Computed values

Within HSE06+D3(BJ), C26H12S8 (P-1) (at 2 GPa) is found to have a computed energy band gap of 1.79 eV.